Calculations on the Sb(Sn) defect (next to 4 Hf, 4 Nb and 1 Zr) in ordered Hf₀.₅Zr₀.₅NbSn [I4mm, no. 107] (1 in every 10 substituted) with DFT (r2SCAN) yield a density of states within about 0.4 eV of the Fermi level of 0.499 states/eV per atom.

Calculations on Ca₆Pt₅Ag [Cmmm, no. 65] with HISS yield a theoretical band gap of 0.00 eV.

Calculations on an Y₂Ni₃Cu(10-10) slab [P6₃/mmc, no. 194] (thickness t = 4.4 Å) with r2SCAN+rVV10 yield a work function of 3.29 eV.

With PET-OMat-S (machine-learned potential), we obtain for Pb₅SnS₄Se₂ [P-3m1, no. 164] a volume of 27.6 Å³ per atom.